crystal & symmetry & system & method & remark & result & experimental value \\
\hline
AuBe5-type ZrNi$_5$ & F$\bar{4}$3m & -1.2% isotropic strain within the (111) plane & EAM (force field) & - & mean atomic volume 12.0 A^3/atom & - \\
Ge$_3$C & P2/m & (001) in-plane biaxial strain of +2.4%, no out-of-plane cell relaxation & SevenNet-l3i5 (machine-learned potential) & doubtful: it relaxed to a cell whose proportions differ from the given one's by over 8% & total energy per atom referenced to zero strain 9.644 meV/atom; mean in-plane stress σ$_∥$ (positive = tensile) 3.251 GPa & - \\
InAlAsSb & Pmm2 & - & DFT (LDA) & without LO-TO splitting & highest phonon wavenumber at q = 0 (without LO–TO splitting) 332 cm⁻¹ & - \\
L10 NiFe & P4/mmm & started as Cmmm & DFT-PBE & - & mass density 8.413 g/cm3; mean nearest-neighbour distance 2.516 Å; lattice parameter a 2.516 Å; lattice parameter c 3.572 Å; shortest Ni nearest-neighbor distance 2.516 Å & a = 2.533, c = 3.582 Å (tetrataenite, tetraauricupride type, primitive tetragonal cell, Z=1); NiFe (tetrataenite, P4/mmm): density 8.28 g/cm³ \\
MgB$_2$H$_8$ & P4$_2$nm & -0.5% isotropic strain within the (100) plane & optB86b-vdW & - & conduction-band effective mass 0.62 m_0 & - \\
La$_2$CoAlO$_6$ & P4/mmm & - & DFT-r2SCAN & - & max. atomic spin moment m$_s$ 1.841 Bohr magnetons & - \\
V$_2$Si$_3$C$_3$Sn$_2$ & P3m1 & - & rev-vdW-DF2 & - & N(E) within ~0.2 eV of E$_F$ 0.712 states/eV per atom; electron spin polarization in an energy window around E$_F$ 11.30 %; max. atomic spin moment m$_s$ 1.670 Bohr magnetons & - \\
Mo$_2$Se$_3$Te & P$\bar{3}$m1 & ordering with P$\bar{3}$m1 symmetry, 24% of pairs unlike & PBE+D3(BJ) & doubtful: the gap is so narrow that the bands may be inverted & hole effective mass (harmonic mean over directions) 1.548 m_0 & - \\
Ga2BAs3 & P3m1 & +2% biaxial strain in the (0001) plane, other dimensions held & DFT-PBEsol & - & total energy per atom referenced to zero strain 9.178 meV/atom; mean in-plane stress σ$_∥$ (positive = tensile) 3.568 GPa & - \\
Cu$_3$CTe & Amm2 & in the Cu$_3$CSe lattice & DFT-r2SCAN & - & calculated band gap 0.00 eV & - \\
BiCuSeO & P4/nmm & 4 GPa & DFT-PBE & - & volumetric strain -4.628 % & - \\
Sc$_3$CoBC$_3$ & Cm & - & PET-OMat-S (machine-learned potential) & - & Hill shear modulus 100.7 GPa; Hill-averaged Young's modulus 250.7 GPa & - \\
TiW & Pm$\bar{3}$m & +2.4% [111] uniaxial strain, lateral dimensions fixed & PW91 & - & N(E) within ~0.2 eV of E$_F$ 1.740 states/eV per atom; average electron speed at the Fermi level 4.281 10⁵ m/s & - \\
double perovskite Ba$_2$NiMoO$_6$ & - & 4 GPa & DFT-r2SCAN & - & net spin moment 0.20 μ_B/atom & - \\
V3Se4 & C2/m & -1% biaxial strain in the (001) plane & DFT-PBEsol & - & net spin moment 0.27 μ_B/atom & - \\
SnGe$_3$O$_8$ & C2/m & +1% [001] uniaxial strain, lateral dimensions fixed & DFT-PBEsol & - & hole effective mass (harmonic mean over directions) 1.333 m_0 & - \\